First-principles data

Formula & Case & Functional & Remark & Energy of the highest filled state with respect to the polar Pca2_1 film's, with the anions as the alignment reference [eV] & Conduction band minimum relative to that of the polar Pca21 film (aligned at the anions) [eV] \\
\hline
polar orthorhombic (Pca21) Hf0.5Zr0.5O2 with Sc on 6.25% of the cation sites and compensating vacancies on 1.56% of the O sites & clamped to the polar phase's (111) plane at -2% biaxial strain, in its own lowest orientation, one quasi-random Hf15Zr15Sc2O63 cell & HSE06 on r²SCAN+rVV10 geometries & not checked against measurements & 0.00 & 0.01 \\
antipolar orthorhombic (Pbca) ZrO2 with Ca on 3.12% of the cation sites and compensating vacancies on 1.56% of the O sites & clamped to the polar phase's (001) plane at -3% biaxial strain, in its own lowest orientation, one quasi-random Zr31CaO63 cell & HSE06 on r²SCAN+rVV10 geometries & not checked against measurements & -0.20 & -0.03 \\